r2SCAN meta-GGA gives the (10-10) face of PdBi (space group #194) a work function of 4.2 eV.
r2SCAN+rVV10 predicts that the (010) face of NaIn<sub>2</sub>S<sub>3</sub> (space group #71) has a work function of 3.6 eV.